Formula & Symmetry & Case & Method & Frequency of the lowest Γ-point optical mode (negative values denote imaginary frequencies) [cm⁻¹] \\
\hline
ordered Ge$_{0.125}$Si$_{0.875}$ & P$\bar{4}$3m, cubic & -2.25% biaxial strain parallel to (001), zero out-of-plane strain & LDA & 93.56 \\
antiperovskite La3AlN & Pm-3m & - & PBEsol & 75.52 \\
BiTeI (bismuth telluroiodide) & - & 2D sheet, isotropic in-plane strain of +0.75% & PET-OMAD-S (machine-learned potential) & 61.95 \\
BaSb$_2$O$_6$ (barium antimonate) & P$\bar{3}$1m, trigonal & - & CHGNet 0.3.0 (machine-learned potential) & 74.64 \\
ZrCo3B2 & P6/mmm & +2% uniaxial strain along [11-20], other dimensions held & PET-OMAD-S (machine-learned potential) & 140.4 \\
FeB-type TiSi & Pnma & +3% uniaxial strain along [001] & PBE & 157.4 \\
cubic indium nitride & - & ε$_{biax}$ = +2% in the (111) plane & PBE & 412.8 \\
CsCl-type MnNi & - & ε$_{biax}$ = -1% in the (001) plane & PET-OMat-S (machine-learned potential) & 242.4 \\